DFT results

| Compound | Symmetry | Theory | Bulk modulus [GPa] |
|---|---|---|---|
| LiBeB5As | C2/m | r2SCAN+rVV10 | 144 |
| W3Te2Se4 | Cmcm | r2SCAN+rVV10 | 46 |
| In2Zr6C3S6 | P-31m | r2SCAN meta-GGA | 64 |
| Ni2ZnGa | P4/mmm | r2SCAN meta-GGA | 173 |
| Hf2TaV3O14 | R-3 | r2SCAN+U | 65 |
| Th3MnSi5 | P6/mmm | r2SCAN meta-GGA | 112 |
| NaGaGeO4 | I-4 | r2SCAN meta-GGA | 56 |
| LiNi2SbTe2 | P63/mmc | r2SCAN meta-GGA | 56 |
| PbCr2Sn3O8(PO4)4 | P1 | r2SCAN+rVV10 | 46 |
| Hf4SbN4Te | P2/m | r2SCAN meta-GGA | 149 |
| MgAl4As4Te | Pca2_1 | r2SCAN+rVV10 | 66 |
| ZnFe2(SeO4)4 | P-1 | r2SCAN+U | 32 |
| B5C6N5 | Cm | r2SCAN+rVV10 | 149 |
| Cd3Sc2Ge3O12 | Ia-3d | r2SCAN meta-GGA | 137 |
| Pd5ZnI | P4/mmm | DFT (PBEsol) | 128 |
| GeSi11C12 | Pmc2_1 | r2SCAN+rVV10 | 227 |